PBEsol run on hexagonal Ti6PtGe2 (P-62m), neutral Ge vacancy, calculated in a cell of 27 atoms finished: D(E) averaged from about 0.4 eV below to about 0.4 eV above EF = 1.113 states/eV per atom